DFT results

crystal	symmetry	case	theory	remark	result
alpha-aluminium oxide	R-3c	nitrogen substitutional on oxygen (N_O), in its lowest form at each charge	DD-r2SCAN	not checked against measurements	relaxation volume ΔV_rel of the 0 charge state 2.4 Å³
Mo3B2	P4/mbm	-	r2SCAN	not checked against measurements	ħ²ω_p² (Drude, E ∥ a) 37.4 eV²; square of the intraband plasma energy along the c axis 26.4 eV²
AlIn3As4	P-43m	tin substitutional on arsenic (Sn_As), an ordered alloy	r2SCAN+rVV10	-	closest tin–aluminum distance, charge state 0 2.61 Å; Δr(Sn) from the lattice site, q = 0 0.10 Å
Au3Sr7	P6_3mc	r2SCAN structure	LAK	-	(ρ₀λ)_a, constant mean free path 41.3 ×10⁻¹⁶ Ω m²; ρλ along the c axis at constant λ 37.3 ×10⁻¹⁶ Ω m²; resistivity-mean free path product ρλ in the constant-λ approximation (from the orientationally averaged conductivity) 39.9 ×10⁻¹⁶ Ω m²
gas-phase reaction HfCpCl3 + Si(OOH)(OSiH3)3 → Hf(OOSi(OSiH3)3)CpCl2 + HCl	-	second reactant: a molecular model of a hydroperoxide; surface modeled: silica	transition-state theory with Eckart tunneling on r2SCAN-D4//ωB97X-D3(BJ)	not checked against measurements; another of the model's groups binds in the highest saddle, which may lie too low; overstated, as the saddle lies below the reactants	log10 of the bimolecular rate constant in cm³/(molecule·s) at 100 °C (high-pressure limit) -15.2; log10 of the bimolecular rate constant in cm³/(molecule·s) at 200 °C (high-pressure limit) -15.8; log10 of the bimolecular rate constant in cm³/(molecule·s) at 300 °C (high-pressure limit) -16.2; log10 of the bimolecular rate constant in cm³/(molecule·s) at 400 °C (high-pressure limit) -16.4
non-crystalline In–Ga–Zn oxide with [In]:[Ga]:[Zn] = 3:1:2	-	Ga atom (bonded to 4 O; 3.45 Å from the defect) at an O vacancy (charge +2; the missing O was bonded to 2 In and 1 Ga; nearest metals In at 2.3 Å, In at 2.4 Å, Ga at 2.6 Å, Zn at 3.4 Å and Ga at 3.5 Å)	r2SCAN	not checked against measurements; a learned potential made the glass; without the cell's charged background, about 0.2 eV higher per unit of positive charge; with the core hole its sign may differ	initial-state ΔBE(Ga 1s) vs. the Ga mean in the defect-free film -0.20 eV; ΔEB(Ga 1s, initial state) with respect to the same site in the defect-free cell -0.14 eV
Ru(10-15) with adsorbed BH2OC(CH3)(CHC(CH3)(O))	-	-	r2SCAN+rVV10//rev-vdW-DF2	the same calculation in rev-vdW-DF2 missed its lab check	adsorption energy, with more negative values meaning stronger binding -3.61 eV; E_f (vs. BH3(g), H2O(g), CH4(g), H2(g)) 0.64 eV
diamond cubic elemental silicon	Fd-3m	carbon-tellurium pair (C_Si–Te_Si), charge 0, atom: C with 3 Si at 1.87 to 1.88 Å, part of the defect	HSE06 ΔSCF on r2SCAN geometries	such values missed their lab check; one k-point can split like atoms by about 0.3 eV	C 1s binding energy minus that of carbon substituting for silicon in charge state 0 -2.04 eV
gaseous ZrH3(SH)⁺	-	doublet, rearranged, cation of: trihydrido(sulfanyl)zirconium	ωB97X-D3(BJ)	-	Hirshfeld charge q(Zr) 0.93 e; Hirshfeld atomic spin population of zirconium 0.89
gas-phase reaction InMe2(O2CH) → InMe2 + O2CH	-	-	a collision-limit estimate on r2SCAN-D4//PBE0-D3(BJ)	not checked against measurements	upper bound on log10(k∞/s⁻¹) at 200 °C -26.3; upper bound on log10(k∞/s⁻¹) at 300 °C -18.3; upper bound on log10(k∞/s⁻¹) at 400 °C -12.7
β-Si3N4(0001) with a NH2 coverage of 6.0 nm⁻² and a NH coverage of 6.0 nm⁻²	-	etch step (*N)2(*NH)Si(NH2) + HF(g) → (*N)2(*NH)SiF + NH3(g) (HF replacing NH2), 1.50 nm² cell	ωB97M-V//r2SCAN+rVV10 with a CCSD(T) cluster correction	r2SCAN+rVV10 missed its lab check on barriers	activation barrier relative to the adsorbed state 0.95 eV; transition-state energy vs. reactants at infinite separation 0.32 eV; reverse barrier from the adsorbed products 1.60 eV
EtOH adsorbed on Ge(100)-(2×1), with one H on each dimer atom	-	coverage 0.78 per nm², intact	rev-vdW-DF2//r2SCAN+rVV10	not checked against measurements	Ead (negative values indicate attraction to the surface) -0.30 eV
aqueous cleavage of the Hf-O bond of Hf(OH)3-OZr(OH)3 (a cluster model of doped or mixed HfO2) by HF2⁻	-	3 further explicit waters, etchant at 1 mol/L, a path on which the metal first binds the new group	ωB97M-V/C-PCM//B3LYP-D4	this method missed its lab check; includes the metal's uptake of water; the metal may hold too few waters; forms with a further bridge, which can be much lower, were left out	free energy of the pre-reaction complex with respect to the isolated reactants at 25 °C -100.6 kJ mol⁻¹; Gibbs free energy of the first transition state (Hf-F bond formation) relative to the separated reactants at 25 °C -91.5 kJ mol⁻¹; ΔG of the first intermediate (bond unbroken, new non-aqua ligand on the metal) vs. separated reactants at 25 °C -142.7 kJ mol⁻¹; Gibbs free energy of TS2 (Hf–F bond formation with H transfer) relative to the separated reactants at 25 °C -105.6 kJ mol⁻¹; relative Gibbs energy ΔG of INT2 (bond uncleaved, incoming non-water group bound to the metal, 25 °C, separated reactants as zero) -187.6 kJ mol⁻¹; G_rel of the 3rd TS (2 H transfers, T = 25 °C, separated reactants as reference) -150.9 kJ mol⁻¹
layered hexagonal (held flat) Al0.67Sc0.33N with Mg on 8.33% of the cation sites and O on 8.33% of the anion sites	-	stress-free, one quasi-random Al28Sc16Mg4N44O4 cell	HSE06 on r2SCAN+rVV10 geometries	not checked against measurements	valence-band maximum relative to that of the wurtzite phase, aligned at the anions 1.05 eV; CBM offset from the wurtzite phase with alignment at the anions -0.37 eV
TiC (titanium monocarbide)	Fm-3m	shear displacement of 1/2[1-10] across the (110) slip plane, under 2% tensile biaxial strain in the plane	LDA on r2SCAN geometries	not checked against measurements	γ_usf with in-plane atomic positions held fixed and relaxation along the plane normal 2558 mJ/m²
NCO⁺ + SiF3 + 2e⁻ fragmentation channel of gas-phase SiF3(NCO) under electron impact	-	-	PBE0-D3(BJ)//ωB97X-D3(BJ)	not checked against measurements	thermodynamic threshold energy at 0 K 17.08 eV